DFT results

Within DFT-HSE06, orthorhombic yttrium orthoferrite(001) surface [Pnma] (5.1 Å thick film) (remark: doubtful: the run may have ended in a false, metastable or unconverged electronic or spin state) is found to have a computed Eg of 1.56 eV. Experimentally, YFeO3 (Pnma) has a band gap of 2.6 eV (n-type).
Within DFT-HSE06, a germanium-for-niobium substitution in wolframite-type indium niobate (1-in-4 replacement) is found to have a computed largest energy gap near the Fermi level of 3.541 eV, a computed E_gap (HOMO-LUMO) of 0.622 eV, a cell spin magnetic moment of 1 μ_B and a largest atomic spin magnetic moment of 0.369 μ_B.
Within DFT (LDA), ScIn2N3 [Immm] (remark: doubtful: it includes the strain energy of another functional's geometry) is found to have a heat of formation of -0.74 eV/atom.
A platinum-for-tantalum substitution (site 2 of 2) in TaIr [Pmma] (1-in-12 replacement) was studied in DFT-r2SCAN, where its ΔE_sub equals -0.06 eV.